trigonal Hg5ZnS3Se3 (space group P3m1, trigonal) by r²SCAN => cell parameter a 4.208 angstrom, unit-cell edge length c 20.83 angstrom
monoclinic Sc2CrC2 (space group C2/m, monoclinic), cobalt at the chromium position (Co_Cr), 1-in-6 replacement by r²SCAN => cell parameter a 10.26 angstrom, b 4.683 angstrom, unit-cell edge length c 6.254 angstrom, average distance from the dopant site to its 3 nearest neighbors 1.903 angstrom, ΔV/V (per-atom volumes) -0.177 %
orthorhombic V7Ru5 (space group Cmmm, orthorhombic) by r²SCAN => cell parameter a 4.210 angstrom, b 12.64 angstrom, unit-cell edge length c 5.964 angstrom, density 9.017 g/cm³, average nearest-neighbor distance ⟨dNN⟩ 2.550 angstrom, shortest interatomic contact 2.521 angstrom
V2Ru3In (space group P4/mmm) by PBEsol => cell parameter a 2.985 angstrom, unit-cell edge length c 9.564 angstrom
monoclinic CdHg7S4Se4 (space group Pm, monoclinic) by r²SCAN => cell parameter a 7.413 angstrom, b 4.277 angstrom, unit-cell edge length c 14.18 angstrom
monoclinic ScGe2 (space group P21/m, monoclinic) by PBEsol => cell parameter a 3.847 angstrom, b 3.771 angstrom, unit-cell edge length c 7.602 angstrom, density 5.920 g/cm³, average nearest-neighbor distance ⟨dNN⟩ 2.672 angstrom, mean bond length at the Ge site for 8-fold coordination 2.791 angstrom
trigonal CoCuAl (space group P3m1, trigonal) by PBEsol => cell parameter a 2.630 angstrom, unit-cell edge length c 5.978 angstrom
CdZn4S4Se (space group I-4m2), P substituting for Se, 1 in 5 by r²SCAN => cell parameter a 3.887 angstrom, unit-cell edge length c 27.99 angstrom, average distance from the dopant site to its 4 nearest neighbors 2.302 angstrom, ΔV/V (per-atom volumes) -0.524 %
rhombohedral LaCuO3 (space group R-3c, rhombohedral), tin at the copper position (Sn_Cu), 1-in-8 replacement by r²SCAN => cell parameter a 5.538 angstrom, unit-cell edge length c 13.31 angstrom, average distance from the dopant site to its 6 nearest neighbors 2.029 angstrom, ΔV/V (per-atom volumes) 2.901 %
orthorhombic Mg2Pd3Cu3 (space group Pmmm, orthorhombic), lithium at the copper position (Li_Cu) (next to 4 Cu, 4 Mg and 4 Pd), 1-in-12 replacement by r²SCAN => cell parameter a 3.928 angstrom, b 4.019 angstrom, unit-cell edge length c 7.108 angstrom, average distance from the dopant site to its 12 nearest neighbors 2.742 angstrom, ΔV/V (per-atom volumes) 0.648 %
tetragonal TiCu6GeSe8 (space group I-4m2, tetragonal), iodine at the selenium position (I_Se) (next to 3 Cu and 1 Ti), 1-in-16 replacement by r²SCAN => cell parameter a 7.862 angstrom, unit-cell edge length c 11.06 angstrom, average distance from the dopant site to its 4 nearest neighbors 2.864 angstrom, ΔV/V (per-atom volumes) 0.488 %
monoclinic Rb4CdZnSn2 (space group C2/m, monoclinic) by r²SCAN => cell parameter a 8.571 angstrom, b 11.38 angstrom, unit-cell edge length c 6.692 angstrom
CoPd2Ni5 (space group Immm) by r²SCAN => cell parameter a 2.570 angstrom, b 4.943 angstrom, unit-cell edge length c 14.99 angstrom, density 9.856 g/cm³, average nearest-neighbor distance ⟨dNN⟩ 2.468 angstrom, shortest interatomic contact 2.435 angstrom
Mg6GaSn (space group P4/mmm), As substituting for Sn, 1 in 8 by r²SCAN => cell parameter a 4.371 angstrom, unit-cell edge length c 8.782 angstrom, average distance from the dopant site to its 12 nearest neighbors 3.113 angstrom, ΔV/V (per-atom volumes) -0.740 %
ThSi2-type YSi2 (space group I41/amd, tetragonal), vanadium at the yttrium position, 1-in-10 replacement by PBEsol => cell parameter a 3.856 angstrom, unit-cell edge length c 14.85 angstrom, average distance from the dopant site to its 12 nearest neighbors 2.974 angstrom, ΔV/V (per-atom volumes) -1.730 %
monoclinic Sr2GeF8 (space group C2/m, monoclinic) by HSE06 => cell parameter a 9.904 angstrom, b 7.529 angstrom, unit-cell edge length c 4.699 angstrom, density 4.020 g/cm³, average nearest-neighbor distance ⟨dNN⟩ 2.016 angstrom, mean bond length at the Ge site for 6-fold coordination 1.808 angstrom
monoclinic InGa5PAs5 (space group P2, monoclinic), selenium at the arsenic position (Se_As) (site 3 of 3), 1-in-10 replacement by r²SCAN => cell parameter a 5.750 angstrom, b 5.738 angstrom, unit-cell edge length c 9.050 angstrom, average distance from the dopant site to its 4 nearest neighbors 2.609 angstrom, ΔV/V (per-atom volumes) 1.804 %
SnSe2, 2D sheet by r²SCAN => cell parameter a 3.836 angstrom, average nearest-neighbor distance ⟨dNN⟩ 2.717 angstrom, thickness t measured between outermost atomic centres 3.149 angstrom, mean bond length at the Se site for 3-fold coordination 2.717 angstrom
orthorhombic V13W3 (space group Amm2, orthorhombic), molybdenum at the tungsten position (Mo_W) (next to 12 V and 2 W), 1-in-6 replacement by r²SCAN => cell parameter a 6.057 angstrom, b 8.401 angstrom, unit-cell edge length c 8.646 angstrom, average distance from the dopant site to its 14 nearest neighbors 2.795 angstrom, ΔV/V (per-atom volumes) -0.146 %
monoclinic HfTaS2Se2 (space group Cm, monoclinic), arsenic at the selenium position (As_Se) (next to 3 Ta), 1-in-12 replacement by r²SCAN+D3(BJ) => cell parameter a 13.59 angstrom, b 3.550 angstrom, unit-cell edge length c 12.32 angstrom, average distance from the dopant site to its 3 nearest neighbors 2.557 angstrom, ΔV/V (per-atom volumes) -0.311 %
monoclinic Ge7Si4C (space group Cm, monoclinic) by r²SCAN => cell parameter a 14.25 angstrom, b 3.814 angstrom, unit-cell edge length c 9.134 angstrom
orthorhombic Hf3Pd4Bi2Sb2 (space group Fmm2, orthorhombic), vanadium at the hafnium position (site 2 of 2), 1-in-9 replacement by r²SCAN => cell parameter a 8.965 angstrom, b 8.970 angstrom, unit-cell edge length c 12.70 angstrom, average distance from the dopant site to its 4 nearest neighbors 2.650 angstrom, ΔV/V (per-atom volumes) -0.610 %
tetragonal Ti2C (space group I41/amd, tetragonal), boron at the carbon position (B_C), 1-in-8 replacement by r²SCAN => cell parameter a 6.115 angstrom, unit-cell edge length c 8.655 angstrom, average distance from the dopant site to its 6 nearest neighbors 2.157 angstrom, ΔV/V (per-atom volumes) 1.065 %
NaScIn2Cl6 (space group R3), Br substituting for Cl (next to 1 Na and 1 Sc), 1 in 18 by r²SCAN => cell parameter a 7.386 angstrom, unit-cell edge length c 17.67 angstrom, average distance from the dopant site to its 2 nearest neighbors 2.784 angstrom, ΔV/V (per-atom volumes) 0.792 %